With r2SCAN meta-GGA, we obtain for SrSiF6 [R-3m, rhombohedral] a modulus of rigidity (G) of 32 GPa and an E of 83 GPa. Calculations on CuNi3O6 [P1, triclinic] with r2SCAN meta-GGA yield a modulus of rigidity (G) of 49 GPa and an E of 130 GPa.